First-principles data

According to DSH, KAlTe2 (space group #5) (at the lattice parameters of KAlSe2) has a calculated Eg (direct) of 3.026 eV.
According to B3LYP+SOC, MgHgTe2 (space group #115) (under biaxial strain of -0.5% in the (001) plane) has a calculated Eg (direct) of 1.232 eV, an E_strain of 0.228 meV per atom and an average in-plane normal stress (+ tensile, − compressive) of -0.206 GPa.